Calculated properties

compound; symmetry; functional; result
BaLa2Ni; R3m; DFT-r2SCAN; "reflectance at a wavelength of 450 nm 48 %; reflectance at a wavelength of 550 nm 53 %; reflectance at a wavelength of 633 nm 57 %; reflectance at a wavelength of 650 nm 57 %"
Zr-Cu-Al compound ZrCu3Al2; #191; DFT-r2SCAN; heat of formation -0.30 eV atom⁻¹